Q: What does rSCAN give for Ca₄BiSbO (Cmcm, No. 63) (remark: doubtful: it includes the strain energy of another functional's geometry)?
A: The energy of mixing from Ca4Sb2O and Ca4Bi2O in the I4/mmm structure is 1.195 meV/atom.